According to DFT (PBEsol), orthorhombic Lu2Ni2Ga [#71] has a mean atomic volume of 16.9 A^3/atom.